tin substituting for gallium at the Pt(001)/GaAs(001) interface (1.56×10¹⁴ atoms/cm²) was studied in r²SCAN (remark: a lone dopant may differ; an idealized interface; this method failed its lab check on Si and Ge), where its Schottky barrier height for electrons equals 0.72 eV and its hole barrier height equals 0.24 eV.